With DFT-HSE06, we obtain for InSc2AlO6 [#146] (+1% biaxial strain in the (0001) plane) a calculated energy gap of 5.32 eV.